Relaxed structures from a DFT study of these cases:
- MoCl5 adsorbed on a full inhibitor layer of pyridine (bound by pyridine → C5H4N* + H*; 2.0 per nm²) on amorphous MoO3 with 4.1 OH per nm² (a model of molybdenum's native oxide)
- the reaction MoCl5 → MoCl4* + Cl* at a full inhibitor layer of pyridine (bound by pyridine → C5H4N* + H*; 2.0 per nm²) on amorphous MoO3 with 4.1 OH per nm² (a model of molybdenum's native oxide)
- the reaction O-H* + MoCl5 → O-MoCl4* + HCl at a full inhibitor layer of pyridine (bound by pyridine → C5H4N* + H*; 2.0 per nm²) on amorphous MoO3 with 4.1 OH per nm² (a model of molybdenum's native oxide)
- the reaction [C5H4N]H* + MoCl5 → [C5H4N]MoCl4* + HCl at a full inhibitor layer of pyridine (bound by pyridine → C5H4N* + H*; 2.0 per nm²) on amorphous MoO3 with 4.1 OH per nm² (a model of molybdenum's native oxide)
- MoCl5 adsorbed on a full inhibitor layer of pyridine (bound by pyridine → C5H4N* + H*; 2.0 per nm²), less one molecule per cell, on amorphous MoO3 with 4.1 OH per nm² (a model of molybdenum's native oxide)
- the reaction MoCl5 → MoCl4* + Cl* at a full inhibitor layer of pyridine (bound by pyridine → C5H4N* + H*; 2.0 per nm²), less one molecule per cell, on amorphous MoO3 with 4.1 OH per nm² (a model of molybdenum's native oxide)
- the reaction O-H* + MoCl5 → O-MoCl4* + HCl at a full inhibitor layer of pyridine (bound by pyridine → C5H4N* + H*; 2.0 per nm²), less one molecule per cell, on amorphous MoO3 with 4.1 OH per nm² (a model of molybdenum's native oxide)
- the reaction [C5H4N]H* + MoCl5 → [C5H4N]MoCl4* + HCl at a full inhibitor layer of pyridine (bound by pyridine → C5H4N* + H*; 2.0 per nm²), less one molecule per cell, on amorphous MoO3 with 4.1 OH per nm² (a model of molybdenum's native oxide)

They can include metastable forms and reference structures, such as a clean host or a free molecule. Learned potentials proposed many of the starting structures, and made any amorphous part.

A slab (C10H16Mo24N2O75, net moment 2 μB), relaxed in r2SCAN+rVV10 with the first 43 atoms held:
127
Lattice="13 0 0 -6.5 11.2583 0 0 0 27.5" pbc="T T F"
O -2.151 4.494 6
O -0.95 9.185 7.229
O 8.567 1.091 7.396
Mo -2.117 4.834 7.626
O -1.539 6.527 7.747
O 6.435 5.624 7.984
O 9.152 5.327 8.115
O -0.499 4.087 8.322
O 10.257 3.019 8.43
O 5.813 8.746 8.506
O 2.169 2.164 8.592
O 3.189 4.625 8.637
Mo -1.074 8.255 8.609
O 0.763 7.199 8.722
Mo 8.963 1.84 8.828
O 2.924 8.847 8.979
O 7.749 3.328 9.081
Mo 7.602 5.463 9.164
O -2.623 8.65 9.317
O 4.824 2.537 9.488
Mo 2.947 3.269 9.6
O 0.022 9.267 9.84
O 9.829 0.616 9.915
O -0.38 1.605 9.937
O 7.693 7.056 9.885
Mo 1.635 8.255 9.87
Mo -0.291 3.282 9.985
O -5.095 9.765 10.029
O 7.378 1.193 10.089
Mo 6.277 8.704 10.109
O -2.503 11.09 10.23
Mo 6.331 2.698 10.397
O 1.331 3.843 10.587
O 6.424 4.612 10.554
O -1.199 6.78 10.633
O 5.244 7.024 10.683
O 5.21 9.742 10.907
Mo -3.538 9.984 10.949
O 9.081 5.018 10.977
O -1.529 3.874 11.064
O 2.178 7.141 11.236
O 3.85 4.557 11.278
O 2.118 9.838 11.312
O 2.912 2.064 11.542
Mo 8.997 0.248 11.65
O 9.023 2.481 11.718
Mo 4.941 5.743 11.89
O -2.693 8.601 11.99
O 5.87 2.295 12.058
Mo 9.73 4.024 12.23
Mo -1.442 7.29 12.241
O -4.142 10.904 12.327
O 7.157 8.273 12.406
O 10.317 0.228 12.677
O 0.207 7.839 12.697
O 7.571 0.456 12.884
O -2.006 5.768 12.96
O 6.147 5.148 13.101
O 3.909 6.637 13.104
Mo 2.729 1.71 13.233
Mo 2.006 7.097 13.197
O 11.19 2.906 13.377
O 0.876 2.358 13.5
O 4.412 0.626 13.666
Mo 6.168 1.322 13.71
O 8.84 4.432 13.694
O 1.395 5.653 13.836
O 3.498 3.045 13.93
Mo 7.146 8.359 14.139
H -1.349 5.24 14.418
O -1.723 8.071 14.392
O 2.221 8.246 14.449
Mo -0.625 2.516 14.606
O 6.664 2.818 14.587
O 5.735 9.226 14.738
O -4.389 9.112 14.791
Mo 6.848 4.702 14.93
O 7.301 6.708 14.891
H -2.203 10.803 14.947
O 2.146 0.682 14.986
O 12.135 0.868 14.985
H 3.002 9.626 14.999
O -1.253 4.675 15.218
O 6.642 0.204 15.39
O 3.348 10.395 15.514
H 2.957 4.126 15.629
H 8.705 6.719 15.676
O -2.387 10.366 15.836
O 5.502 4.872 15.9
Mo -2.367 8.37 15.954
O 10.715 2.715 16.078
O -3.381 6.68 16.083
O 0.599 3.002 16.162
O 8.26 4.422 16.226
C 2.361 4.605 16.393
Mo 10.101 4.583 16.357
Mo -4.319 10.958 16.448
Mo 4.974 10.342 16.468
C 6.778 0.676 16.569
H 10.602 1.941 16.666
C 1.11 4.059 16.706
H 3.73 6.195 16.742
O -6.039 10.527 16.744
H 2.132 11.107 16.653
H 4.918 1.734 16.755
C 2.776 5.763 17.015
O -1.121 8.009 17.021
N 7.94 0.377 17.215
C 5.843 1.477 17.254
O 4.794 8.957 17.42
O -3.763 9.151 17.369
O 11.054 0.402 17.494
O 2.594 0.776 17.674
N 0.395 4.68 17.68
H -4.504 8.614 17.667
H -0.539 4.327 17.886
O -2.402 4.782 17.954
C 1.975 6.395 17.973
C 0.776 5.822 18.29
H 2.283 7.319 18.439
C 8.222 0.79 18.469
C 6.118 1.907 18.528
H 9.188 0.492 18.85
H 5.393 2.522 19.047
H 0.066 6.231 18.995
C 7.324 1.559 19.156
H 7.557 1.892 20.157

A slab (C10Cl4H15Mo25N2O75, net moment 3 μB), relaxed in r2SCAN+rVV10 with the first 43 atoms held:
131
Lattice="13 0 0 -6.5 11.2583 0 0 0 30" pbc="T T F"
O -2.151 4.494 6
O -0.95 9.185 7.229
O 8.567 1.091 7.396
Mo -2.117 4.834 7.626
O -1.539 6.527 7.747
O 6.435 5.624 7.984
O 9.152 5.327 8.115
O -0.499 4.087 8.322
O 10.257 3.019 8.43
O 5.813 8.746 8.506
O 2.169 2.164 8.592
O 3.189 4.625 8.637
Mo -1.074 8.255 8.609
O 0.763 7.199 8.722
Mo 8.963 1.84 8.828
O 2.924 8.847 8.979
O 7.749 3.328 9.081
Mo 7.602 5.463 9.164
O -2.623 8.65 9.317
O 4.824 2.537 9.488
Mo 2.947 3.269 9.6
O 0.022 9.267 9.84
O 9.829 0.616 9.915
O -0.38 1.605 9.937
O 7.693 7.056 9.885
Mo 1.635 8.255 9.87
Mo -0.291 3.282 9.985
O -5.095 9.765 10.029
O 7.378 1.193 10.089
Mo 6.277 8.704 10.109
O -2.503 11.09 10.23
Mo 6.331 2.698 10.397
O 1.331 3.843 10.587
O 6.424 4.612 10.554
O -1.199 6.78 10.633
O 5.244 7.024 10.683
O 5.21 9.742 10.908
Mo -3.538 9.984 10.949
O 9.081 5.018 10.977
O -1.529 3.874 11.064
O 2.178 7.141 11.236
O 3.85 4.557 11.278
O 2.118 9.838 11.312
O 2.88 2.072 11.523
Mo 9.031 0.241 11.664
O 9.071 2.461 11.703
Mo 4.914 5.758 11.907
O -2.7 8.608 11.998
O 5.931 2.331 12.064
Mo 9.727 4.024 12.24
Mo -1.46 7.284 12.242
O -4.14 10.925 12.324
O 7.216 8.227 12.354
O 10.365 0.196 12.668
O 0.184 7.874 12.671
O 7.615 0.475 12.897
O -2.04 5.775 12.97
O 6.119 5.153 13.101
O 3.856 6.615 13.119
Mo 2.599 1.71 13.211
Mo 1.932 7.034 13.174
O 11.218 3.02 13.442
O 0.883 2.379 13.521
O 4.535 0.553 13.569
O 8.762 4.404 13.65
Mo 6.159 1.269 13.728
O 1.259 5.56 13.653
O 3.535 2.908 13.954
Mo 7.175 8.315 14.089
O -1.716 8.013 14.427
H -1.405 5.27 14.542
O 2.1 8.086 14.516
O 6.627 2.788 14.581
O 5.749 9.195 14.611
Mo -0.665 2.568 14.738
O -4.38 9.083 14.756
O 2.181 0.602 14.925
Mo 6.844 4.679 14.939
O 7.314 6.678 14.88
H 2.941 9.465 14.896
O 12.097 0.896 14.985
H -2.167 10.668 14.972
O 6.678 0.191 15.349
H 2.591 4.207 15.264
O 3.302 10.278 15.323
O -1.285 4.731 15.352
H 8.689 6.68 15.716
O 5.482 4.858 15.876
O -2.37 10.301 15.864
Mo -2.357 8.308 15.992
O 10.686 2.708 16.117
C 2.168 4.682 16.135
H 3.486 6.37 16.123
O -3.399 6.635 16.128
O 0.526 2.991 16.228
O 8.233 4.398 16.222
Mo 4.895 10.266 16.328
Mo -4.369 10.893 16.409
Mo 10.08 4.582 16.495
C 6.768 0.599 16.572
C 2.646 5.889 16.608
H 10.574 1.913 16.683
O 6.897 10.52 16.668
H 2.095 10.99 16.656
H 4.912 1.665 16.757
C 1.094 4.072 16.78
O -1.112 7.956 17.051
N 7.9 0.236 17.226
O 4.754 8.861 17.246
O 10.831 0.278 17.339
C 5.817 1.358 17.265
O -3.789 9.106 17.337
O 2.549 0.711 17.624
C 2.014 6.483 17.689
H -4.47 8.579 17.768
N 0.625 4.531 17.961
O -2.604 4.706 18.115
H 2.309 7.457 18.055
C 1.043 5.758 18.344
C 8.142 0.55 18.517
C 6.045 1.685 18.584
H 9.09 0.215 18.911
Cl -0.318 1.581 18.886
H 5.301 2.259 19.123
C 7.22 1.274 19.226
H 0.587 6.137 19.248
Cl 2.914 3.578 19.756
Mo 0.665 3.262 19.968
H 7.415 1.522 20.259
Cl -0.732 4.778 20.894
Cl 0.916 2.08 21.922
